r²SCAN+U predicts that LiMnO5As in P-1, #2 has a TN of 31 K, a mean-field estimate of the ordering temperature of 100 K and a paramagnetic Curie–Weiss temperature of -64 K.
DFT (r2SCAN) predicts that Fe6Ge5 in C2/m has a 3d-projected electron count per Fe site in the occupied bands of 6.9, an occupied Fe 3d band center relative to the Fermi level of -2.68 eV, a 4s-projected electron count per Ge site in the occupied bands of 1.5, an occupied Ge 4s band center relative to the Fermi level of -9.41 eV, a 4p-projected electron count per Ge site in the occupied bands of 3.0 and an occupied Ge 4p band center relative to the Fermi level of -4.28 eV.
DFT (r2SCAN) predicts that Ga3La7N2 in Cmmm, #65 has an unscreened plasma energy of the conduction electrons of 2.55 eV, a lowest plasmon energy of 11.40 eV, a −ε′/ε″ (633 nm) of 0.24, an opaque-surface solar absorptance α_sol of 43 %, a luminous transmittance T_lum for a 10 nm thin film of 29 % and an energy width ΔE of the hyperbolic window of 0.00 eV.
DFT (r2SCAN) gives Lu2Si2O7 in P21/c, #14 a stiffness coefficient c44 of 70.2 GPa, a stiffness coefficient c55 of 104 GPa, a stiffness coefficient c66 of 94.1 GPa, a stiffness coefficient c15 of -5.3 GPa, a stiffness coefficient c25 of -16.1 GPa and a stiffness coefficient c35 of 35.8 GPa.
r²SCAN+rVV10 shifted to the HSE06 gap gives Y2PoS2 in P-3m1, #164 a RI at 589 nm (polarization ⊥ c) of 3.00 and a RI at 589 nm (along c) of 2.96.
DFT (r2SCAN) predicts that La11Sr in P6/mmm, #191 has an average QTAIM charge of Sr of 0.99 e and an average QTAIM charge of La of -0.09 e.
DFT (r2SCAN) predicts that Sr6Zn2In in Immm has an atomic volume of 38.7 Å³ per atom.
DFT (r2SCAN) gives Rh2YSi2 in P4/nmm, #129 a minimum rhodium–silicon bond distance d_min of 2.37 angstrom and a minimum yttrium–rhodium bond distance d_min of 3.11 angstrom.
DFT (r2SCAN) predicts that Cu9Mn3Nd2As7 in P-6, #174 has a real part of the dielectric constant at a wavelength of 633 nm of 9.4 and an imaginary relative permittivity (2nk) at 633 nm of 24.
hybrid DFT (HSE06) predicts that NbSeS in R3m has a calculated bandgap energy of 0.61 eV.
r²SCAN+rVV10 gives MnY2Te4 in Fd-3m, #227 an atomic volume of 34.0 Å³ per atom.
DFT (r2SCAN) predicts that Sc2Co2Sn in Cmmm has a 3d-projected electron count per Sc site in the occupied bands of 1.9, an occupied Sc 3d band center relative to the Fermi level of -2.09 eV, a 3d-projected electron count per Co site in the occupied bands of 7.9, an occupied Co 3d band center relative to the Fermi level of -2.18 eV, a 5s-projected electron count per Sn site in the occupied bands of 1.5 and an occupied Sn 5s band center relative to the Fermi level of -7.81 eV.